When CaLaGe₃ in Cmcm, orthorhombic is calculated with r²SCAN, the bare plasma frequency ωpl is 2.93 eV, the root mean square (RMS) electron velocity on the Fermi surface is 4.64 ×10⁵ m/s, the ρ0λ product is 28.6 ×10⁻¹⁶ Ω m², the lowest plasma frequency ωp is 2.14 eV, the max. plasma freq. is 3.80 eV and the ρλ along the most favorable axis is 18.2 ×10⁻¹⁶ Ω m². We ran r²SCAN on Sr₂Au₄InSn₃ in P-4m2, tetragonal and found that its strontium 4d density of states at the Fermi energy per eV per strontium atom is 0.40, its gold 5d density of states at the Fermi energy per eV per gold atom is 0.10, its indium 5s density of states at the Fermi energy per eV per indium atom is 0.11, its indium 5p density of states at the Fermi energy per eV per indium atom is 0.42, its tin 5s density of states at the Fermi energy per eV per tin atom is 0.054 and its tin 5p density of states at the Fermi energy per eV per tin atom is 0.50. When La₆BiS₄ in Cmcm, orthorhombic is calculated with r²SCAN+rVV10, the electron count per formula unit in the interstitial region is 0.02. When ZrTi₂Zn in P4/mmm, tetragonal is calculated with r²SCAN, the volume is 17.8 Å³ per atom. When LaNbGa in P4/nmm, tetragonal is calculated with r²SCAN, the colour parameter L* is 77, the a* (CIELAB colour) is 0.00, the b* is -3 and the chroma in the CIE L*a*b* colour space is 3. We ran r²SCAN on AgTiWO6 in C2/c and found that its number of electrons in occupied 2p states per O atom is 4.8 and its centre of gravity of the occupied O 2p states with respect to the top of the valence band is -3.14 eV. When TbRh₄B₄ in P4₂/nmc, tetragonal is calculated with r²SCAN, the imaginary dielectric function ε2 (interband only) at 0.5 eV is 50, the imaginary dielectric function ε2 (interband only) at 0.75 eV is 40, the imaginary dielectric function ε2 (interband only) at 1 eV is 25, the imaginary dielectric function ε2 (interband only) at 1.25 eV is 28, the imaginary dielectric function ε2 (interband only) at 1.5 eV is 27 and the imaginary dielectric function ε2 (interband only) at 2 eV is 19. When Ta₂CSe₂ in R-3m, rhombohedral is calculated with r²SCAN+rVV10, the volume is 17.4 Å³ per atom.